Within EV93, Ag₂Co₂TeO₆ (C2/m, no. 12) is found to have a computed electronic band gap of 0.17 eV.
A sheet of LaFAt2 (R3m) (2 layers) was studied in LDA (remark: doubtful: the result may have an error that comes from the set-up or the analysis), where its ionization potential equals 5.91 eV.